Simulation summary

Formula, Symmetry, Theory, Density of states within about 0.2 eV of the Fermi energy [states/eV per atom]
TiBaTe3, P63/mmc, MS2, 0.402